Relaxed structures from a DFT study of atomic Cl adsorbed on Si-terminated NbSi2(10-12) precovered with 13.7 Si per nm²

They can include metastable forms and reference structures, such as a clean host or a free molecule. Learned potentials proposed many of the starting structures, and made any amorphous part.

A slab (ClNb27Si81), relaxed in rev-vdW-DF2 with the first 45 atoms held:
109
Lattice="14.3393 0 0 -4.658 10.7008 0 0 0 25" pbc="T T F"
Si 10.837 1.617 6
Si 6.56 2.243 6.037
Si -0.275 5.184 6
Si 9.787 5.81 6.037
Si 2.952 8.751 6
Si -1.325 9.377 6.037
Si 13.782 0.504 6.487
Si 2.67 4.071 6.487
Si 5.897 7.638 6.487
Nb 8.364 0.541 6.881
Si 4.105 1.081 6.863
Nb 11.592 4.108 6.881
Si 7.332 4.648 6.863
Nb 0.479 7.674 6.881
Si 10.559 8.215 6.863
Nb 0.284 2.986 7.313
Nb 3.511 6.553 7.313
Nb 6.738 10.12 7.313
Nb 1.702 0.082 7.744
Nb 4.929 3.648 7.744
Nb 8.156 7.215 7.744
Si 9.119 3.031 7.763
Si -1.993 6.598 7.763
Si 1.234 10.165 7.763
Si 12.238 1.901 8.138
Si 1.126 5.468 8.138
Si 4.353 9.035 8.138
Si 6.803 2.023 8.588
Si 2.526 2.649 8.626
Si 10.03 5.59 8.588
Si 5.753 6.216 8.626
Si -1.082 9.157 8.588
Si 8.981 9.783 8.626
Si 9.748 0.911 9.076
Si -1.364 4.478 9.076
Si 1.863 8.045 9.076
Nb 4.331 0.947 9.47
Si 0.071 1.487 9.451
Nb 7.558 4.514 9.47
Si 3.298 5.054 9.451
Nb 10.785 8.081 9.47
Si 6.525 8.621 9.451
Nb 10.589 3.393 9.901
Nb -0.523 6.96 9.901
Nb 2.704 10.526 9.901
Nb 12.003 0.478 10.316
Si 5.08 3.427 10.308
Nb 0.889 4.068 10.343
Si 8.324 7.015 10.331
Nb 4.115 7.635 10.324
Si -2.805 10.549 10.315
Si 8.213 2.271 10.703
Si 11.464 5.839 10.706
Si 0.314 9.425 10.7
Si 12.857 3.041 11.092
Si 5.941 5.979 11.145
Si 2.792 2.441 11.175
Si 1.728 6.642 11.162
Si 9.242 9.544 11.172
Si 4.934 10.172 11.196
Si 9.002 4.888 11.607
Si -2.135 8.406 11.648
Si 5.751 1.338 11.674
Nb 0.325 1.324 12.125
Si 10.428 1.88 12.138
Nb 3.535 4.96 12.068
Si -0.744 5.503 12.12
Si 2.49 9.044 12.11
Nb 6.746 8.504 12.182
Nb 3.334 0.231 12.418
Nb 6.58 3.79 12.401
Nb 9.77 7.339 12.511
Si 12.247 0.231 12.897
Si 1.241 3.77 12.877
Si 4.218 7.492 12.922
Nb 0.079 8.031 12.915
Nb 8.002 0.848 12.967
Nb 11.197 4.443 12.952
Si 7.46 6.153 13.094
Si 4.279 2.689 13.258
Si -3.54 9.66 13.345
Si 12.848 2.604 13.448
Si 8.844 3.297 13.534
Si 0.998 10.433 13.563
Si 1.691 6.022 13.671
Si -2.222 6.805 13.752
Si 5.434 10.279 13.884
Si 8.481 8.662 14.391
Si 1.525 1.951 14.494
Si 4.34 5.623 14.533
Si 5.973 7.713 14.627
Si -1.529 9.767 14.742
Si 13.987 0.293 14.756
Si 6.739 4.755 14.931
Si 3.759 1.353 15.21
Si 8.75 6.264 15.189
Si 1.441 7.865 15.201
Si 3.272 9.487 15.213
Si 0.758 4.191 15.27
Si 12.572 3.996 15.371
Si 6.653 0.736 15.547
Si 8.727 1.918 15.506
Si 9.988 4.191 15.512
Si -0.991 7.676 15.636
Si 10.556 0.511 16.046
Si 2.436 5.817 16.136
Si 12.614 1.687 16.168
Si 5.166 8.981 16.554
Cl 13.531 1.686 18.057

A slab (ClNb27Si81), relaxed in rev-vdW-DF2 with the first 45 atoms held:
109
Lattice="14.3393 0 0 -4.658 10.7008 0 0 0 25" pbc="T T F"
Si 10.837 1.617 6
Si 6.56 2.243 6.037
Si -0.275 5.184 6
Si 9.787 5.81 6.037
Si 2.952 8.751 6
Si -1.325 9.377 6.037
Si 13.782 0.504 6.487
Si 2.67 4.071 6.487
Si 5.897 7.638 6.487
Nb 8.364 0.541 6.881
Si 4.105 1.081 6.863
Nb 11.592 4.108 6.881
Si 7.332 4.648 6.863
Nb 0.479 7.674 6.881
Si 10.559 8.215 6.863
Nb 0.284 2.986 7.313
Nb 3.511 6.553 7.313
Nb 6.738 10.12 7.313
Nb 1.702 0.082 7.744
Nb 4.929 3.648 7.744
Nb 8.156 7.215 7.744
Si 9.119 3.031 7.763
Si -1.993 6.598 7.763
Si 1.234 10.165 7.763
Si 12.238 1.901 8.138
Si 1.126 5.468 8.138
Si 4.353 9.035 8.138
Si 6.803 2.023 8.588
Si 2.526 2.649 8.626
Si 10.03 5.59 8.588
Si 5.753 6.216 8.626
Si -1.082 9.157 8.588
Si 8.981 9.783 8.626
Si 9.748 0.911 9.076
Si -1.364 4.478 9.076
Si 1.863 8.045 9.076
Nb 4.331 0.947 9.47
Si 0.071 1.487 9.451
Nb 7.558 4.514 9.47
Si 3.298 5.054 9.451
Nb 10.785 8.081 9.47
Si 6.525 8.621 9.451
Nb 10.589 3.393 9.901
Nb -0.523 6.96 9.901
Nb 2.704 10.526 9.901
Nb 11.999 0.48 10.324
Si 5.083 3.431 10.311
Si 8.326 7.009 10.327
Nb 4.114 7.638 10.335
Si -2.807 10.549 10.318
Nb 0.889 4.062 10.361
Si 8.215 2.276 10.7
Si 11.455 5.84 10.701
Si 0.313 9.429 10.697
Si 5.942 5.972 11.144
Si 1.733 6.648 11.122
Si 2.804 2.434 11.156
Si 12.86 3.054 11.157
Si 9.241 9.544 11.173
Si 4.931 10.165 11.187
Si 9.011 4.882 11.61
Si 5.753 1.338 11.666
Si -2.15 8.415 11.653
Nb 0.309 1.317 12.13
Si 10.416 1.9 12.108
Nb 3.541 4.954 12.073
Si -0.755 5.509 12.111
Si 2.477 9.047 12.095
Nb 6.742 8.483 12.159
Nb 3.328 0.238 12.425
Nb 6.59 3.785 12.406
Nb 9.767 7.339 12.51
Si 12.225 0.188 12.896
Si 1.301 3.684 12.912
Nb 11.213 4.429 12.929
Si 4.203 7.474 12.948
Nb 0.066 8.047 12.912
Nb 7.995 0.857 12.961
Si 7.479 6.146 13.088
Si 4.287 2.682 13.258
Si -3.55 9.671 13.379
Si 8.864 3.297 13.539
Si 1.57 6.013 13.473
Si 12.782 2.498 13.571
Si 0.994 10.444 13.56
Si -2.243 6.796 13.751
Si 5.35 10.139 13.818
Si 8.482 8.677 14.377
Si 1.568 1.891 14.504
Si 4.456 5.565 14.509
Si 6.015 7.664 14.616
Si 13.958 0.333 14.788
Si -1.522 9.744 14.753
Si 6.791 4.744 14.952
Si 3.814 1.324 15.211
Si 8.805 6.271 15.172
Si 1.505 7.8 15.157
Si 3.271 9.495 15.185
Si 0.784 4.144 15.279
Si -1.731 4.012 15.4
Si 6.695 0.761 15.538
Si 8.795 1.923 15.505
Si 10.057 4.193 15.506
Si -0.968 7.638 15.617
Si 10.767 0.631 15.807
Si 2.503 5.754 15.956
Si 12.809 1.73 16.389
Si 5.292 9.144 16.391
Cl 2.933 5.758 18.009

A slab (ClNb27Si81), relaxed in rev-vdW-DF2 with the first 45 atoms held:
109
Lattice="14.3393 0 0 -4.658 10.7008 0 0 0 25" pbc="T T F"
Si 10.837 1.617 6
Si 6.56 2.243 6.037
Si -0.275 5.184 6
Si 9.787 5.81 6.037
Si 2.952 8.751 6
Si -1.325 9.377 6.037
Si 13.782 0.504 6.487
Si 2.67 4.071 6.487
Si 5.897 7.638 6.487
Nb 8.364 0.541 6.881
Si 4.105 1.081 6.863
Nb 11.592 4.108 6.881
Si 7.332 4.648 6.863
Nb 0.479 7.674 6.881
Si 10.559 8.215 6.863
Nb 0.284 2.986 7.313
Nb 3.511 6.553 7.313
Nb 6.738 10.12 7.313
Nb 1.702 0.082 7.744
Nb 4.929 3.648 7.744
Nb 8.156 7.215 7.744
Si 9.119 3.031 7.763
Si -1.993 6.598 7.763
Si 1.234 10.165 7.763
Si 12.238 1.901 8.138
Si 1.126 5.468 8.138
Si 4.353 9.035 8.138
Si 6.803 2.023 8.588
Si 2.526 2.649 8.626
Si 10.03 5.59 8.588
Si 5.753 6.216 8.626
Si -1.082 9.157 8.588
Si 8.981 9.783 8.626
Si 9.748 0.911 9.076
Si -1.364 4.478 9.076
Si 1.863 8.045 9.076
Nb 4.331 0.947 9.47
Si 0.071 1.487 9.451
Nb 7.558 4.514 9.47
Si 3.298 5.054 9.451
Nb 10.785 8.081 9.47
Si 6.525 8.621 9.451
Nb 10.589 3.393 9.901
Nb -0.523 6.96 9.901
Nb 2.704 10.526 9.901
Nb 11.998 0.481 10.345
Si 5.08 3.426 10.308
Nb 0.886 4.066 10.346
Si 8.326 7.015 10.328
Nb 4.112 7.63 10.304
Si -2.805 10.549 10.324
Si 8.211 2.292 10.676
Si 11.465 5.839 10.71
Si 0.318 9.421 10.712
Si 5.935 5.971 11.133
Si 2.779 2.435 11.174
Si 12.853 3.046 11.155
Si 1.728 6.648 11.173
Si 9.233 9.554 11.181
Si 4.94 10.184 11.166
Si 9.013 4.889 11.595
Si 5.722 1.341 11.672
Si -2.13 8.411 11.666
Nb 0.314 1.323 12.114
Si 10.382 1.922 12.089
Nb 3.529 4.949 12.057
Si -0.743 5.494 12.122
Nb 6.741 8.478 12.137
Si 2.54 9.041 12.157
Nb 3.338 0.239 12.435
Nb 6.579 3.796 12.402
Nb 9.764 7.345 12.523
Nb 7.974 0.926 12.882
Si 1.212 3.77 12.881
Nb 11.202 4.429 12.938
Si 4.237 7.474 12.89
Si 12.062 0.176 13.002
Nb 0.09 8.027 12.956
Si 7.466 6.143 13.065
Si 4.273 2.694 13.257
Si -3.573 9.692 13.357
Si 12.788 2.483 13.549
Si 8.843 3.345 13.551
Si 1.057 10.395 13.554
Si 1.707 6.022 13.7
Si -2.227 6.782 13.743
Si 5.097 9.997 13.795
Si 1.639 1.895 14.428
Si 8.427 8.719 14.374
Si 4.268 5.635 14.513
Si 5.991 7.606 14.619
Si 13.974 0.371 14.753
Si -1.514 9.779 14.75
Si 6.775 4.849 14.961
Si 8.963 6.238 15.048
Si 3.91 1.338 15.228
Si 0.786 4.118 15.267
Si 8.855 1.8 15.372
Si 12.611 3.967 15.396
Si 1.304 7.79 15.355
Si 6.676 0.854 15.461
Si 10.062 4.128 15.537
Si 10.856 0.573 15.703
Si -1.095 7.663 15.663
Si 2.387 5.748 16.152
Si 5.155 9.187 16.193
Si 2.743 9.462 16.306
Si 12.851 1.706 16.427
Cl 2.292 9.317 18.362

A slab (ClNb27Si81), relaxed in rev-vdW-DF2 with the first 45 atoms held:
109
Lattice="14.3393 0 0 -4.658 10.7008 0 0 0 25" pbc="T T F"
Si 10.837 1.617 6
Si 6.56 2.243 6.037
Si -0.275 5.184 6
Si 9.787 5.81 6.037
Si 2.952 8.751 6
Si -1.325 9.377 6.037
Si 13.782 0.504 6.487
Si 2.67 4.071 6.487
Si 5.897 7.638 6.487
Nb 8.364 0.541 6.881
Si 4.105 1.081 6.863
Nb 11.592 4.108 6.881
Si 7.332 4.648 6.863
Nb 0.479 7.674 6.881
Si 10.559 8.215 6.863
Nb 0.284 2.986 7.313
Nb 3.511 6.553 7.313
Nb 6.738 10.12 7.313
Nb 1.702 0.082 7.744
Nb 4.929 3.648 7.744
Nb 8.156 7.215 7.744
Si 9.119 3.031 7.763
Si -1.993 6.598 7.763
Si 1.234 10.165 7.763
Si 12.238 1.901 8.138
Si 1.126 5.468 8.138
Si 4.353 9.035 8.138
Si 6.803 2.023 8.588
Si 2.526 2.649 8.626
Si 10.03 5.59 8.588
Si 5.753 6.216 8.626
Si -1.082 9.157 8.588
Si 8.981 9.783 8.626
Si 9.748 0.911 9.076
Si -1.364 4.478 9.076
Si 1.863 8.045 9.076
Nb 4.331 0.947 9.47
Si 0.071 1.487 9.451
Nb 7.558 4.514 9.47
Si 3.298 5.054 9.451
Nb 10.785 8.081 9.47
Si 6.525 8.621 9.451
Nb 10.589 3.393 9.901
Nb -0.523 6.96 9.901
Nb 2.704 10.526 9.901
Nb 11.995 0.477 10.333
Si 5.093 3.433 10.321
Nb 0.886 4.064 10.34
Si 8.334 7.015 10.328
Nb 4.11 7.631 10.326
Si -2.804 10.551 10.319
Si 8.203 2.285 10.704
Si 11.462 5.838 10.712
Si 0.318 9.427 10.701
Si 5.938 5.973 11.145
Si 2.793 2.442 11.173
Si 12.852 3.054 11.156
Si 1.727 6.641 11.165
Si 9.254 9.554 11.166
Si 4.925 10.181 11.174
Si 9.012 4.887 11.616
Si 5.755 1.351 11.673
Si -2.133 8.409 11.659
Nb 3.522 4.946 12.042
Nb 0.32 1.329 12.115
Si 10.396 1.903 12.089
Si -0.745 5.495 12.119
Nb 6.733 8.49 12.101
Si 2.501 9.018 12.111
Nb 3.343 0.237 12.416
Nb 6.575 3.814 12.444
Nb 9.77 7.348 12.546
Si 12.192 0.174 12.928
Si 1.209 3.78 12.873
Nb 11.213 4.416 12.937
Si 4.299 7.498 12.949
Nb 0.093 8.031 12.918
Nb 7.995 0.869 12.957
Si 7.456 6.181 13.047
Si 4.282 2.684 13.262
Si -3.555 9.7 13.36
Si 8.864 3.286 13.532
Si 12.794 2.481 13.561
Si 1.012 10.431 13.552
Si 1.717 6.013 13.673
Si -2.206 6.786 13.75
Si 5.291 10.057 13.802
Si 8.398 8.779 14.277
Si 1.596 1.968 14.446
Si 4.294 5.601 14.475
Si 6.241 7.641 14.708
Si -1.519 9.752 14.73
Si 14.006 0.367 14.756
Si 9.271 6.234 15.026
Si 6.818 5.136 15.106
Si 3.798 1.337 15.215
Si 1.438 7.845 15.215
Si 3.235 9.489 15.242
Si 0.778 4.19 15.281
Si -1.731 3.982 15.383
Si 6.686 0.771 15.549
Si 8.822 1.845 15.457
Si 10.087 4.054 15.501
Si -0.998 7.664 15.641
Si 10.834 0.6 15.744
Si 2.455 5.798 16.136
Si 5.31 9.146 16.336
Si 12.86 1.718 16.396
Cl 9.793 7.257 16.828
